DFT results

1. ZrFe4Si2 (001) surface [No. 136], film thickness 9.2 Å: r²SCAN DOS within ~0.2 eV of EF 0.590 states/eV per atom, spin polarization near EF -33.68 %, maximum atom-resolved spin moment 2.894 μB
2. Sc5ZrAu4 [No. 123]: rev-vdW-DF2 DOS within ~0.4 eV of EF 0.967 states/eV per atom
3. Rb2NbBr2I4 [C2/m]: BEEF-vdW (remark: doubtful: a missing or small moment may come from starting with too little spin, or none) DOS within ~0.2 eV of EF 1.130 states/eV per atom
4. MnFe2Al3 [No. 123]: GGA-PBEsol isotropic aggregate VS 4.151 km/s, Debye temperature ΘD from the average sound velocity 602.7 K
5. BiSF [No. 62], 2D sheet, thickness 1 layer: HISS+SOC calculated direct band gap 2.551 eV, hole eff. mass (directional harmonic avg.) 3.639 m_0
6. Sc4AlInSi4 [P4/m]: SevenNet-l3i5 (machine-learned potential) Hill shear modulus 40.36 GPa, Hill-averaged Young's modulus 105.3 GPa, highest Γ-point phonon frequency of the simulation cell 401.0 cm-1, excess enthalpy over a mechanical mixture of P4/mbm Sc2AlSi2 and P4/mbm Sc2InSi2 2.269 meV per atom, ν (Hill average) 0.304, vL (polycrystal) 6.008 km/s
7. VSe2H, neutral vacant selenium site in a sheet, supercell of 48 atoms: LDA conduction band minimum below the vacuum level 5.04 eV
8. Y4InSe2S [No. 139]: PET-MAD-S 1.6 (machine-learned potential) elastic stiffness constant C44 21.81 GPa, highest Γ-point phonon frequency of the simulation cell 235.2 cm-1, excess enthalpy over a mechanical mixture of I4/mmm Y4InSe3 and I4/mmm Y4InS3 5.128 meV per atom, ν (Hill average) 0.301, vL (polycrystal) 4.715 km/s, isotropic aggregate VS 2.514 km/s
9. cubic barium fluoride, lutetium substituting for barium, on 1 of 8 sublattice sites: HLE17 total magnetization of the cell 1 μB, maximum atom-resolved spin moment 0.019 μB
10. monoclinic yttrium oxide [No. 12], tantalum substituting for yttrium (site 2 of 3), on 1 of 18 sublattice sites: HSE (remark: doubtful: it includes the strain energy of another functional's geometry) substitution energy 5.20 eV
11. Ti5Pt4NiGe5 [Cm], neutral Ni-on-Ge antisite (site 1 of 5), 45-atom cell, from the pure elements: GGA-PBEsol E_form 3.25 eV
12. RbMg4Sb3 [No. 166], indium substituting for magnesium (4-fold site), on 1 of 16 sublattice sites: MS0 (remark: doubtful: the moment doesn't fit the electron count, so bands are partly filled on this k-mesh) total magnetization of the cell 0.556 μB, maximum atom-resolved spin moment 0.092 μB
13. cobalt(II) selenide (CoSe) [No. 164], tellurium substituting for selenium, on 1 of 18 sublattice sites: HSE DOS within ~0.4 eV of EF 0.635 states/eV per atom
14. zinc silicate-V [No. 74], cadmium substituting for zinc (site 2 of 3), on 1 of 8 sublattice sites: GGA-PBEsol calculated largest gap near EF 2.058 eV, calculated energy of the lowest unoccupied state relative to the highest occupied state 2.058 eV; vs measured: undoped Zn2SiO4 (willemite, R-3): band gap 5.4 eV
15. Hf3Te2Se4 [No. 6]: GAM (remark: doubtful: it includes the strain energy of another functional's geometry) excess enthalpy over a mechanical mixture of R-3m HfSe2 and R-3m HfTe2 3.356 meV per atom
16. CdHg3S2TeSe [Imm2]: r²SCAN a-axis lattice constant 8.702 Å, b 8.715 Å, unit-cell edge length c 12.29 Å, mass per unit volume 7.021 g/cm³, average nearest-neighbor distance 2.625 Å, mean Cd–neighbor distance (4 nearest neighbors) 2.655 Å